First-principles data

When tetragonal barium titanium tin oxide (Ba₂TiSnO₆) (space group P4/mmm, no. 123) is calculated with DFT (PBEsol), the formation energy per atom is -2.76 eV atom⁻¹.
We ran PET-OMat-S (machine-learned potential) on Cu2Cd (space group P63/mmc) (+2% uniaxial strain along [11-20]) and found that its volume per atom is 14.9 Å3/atom.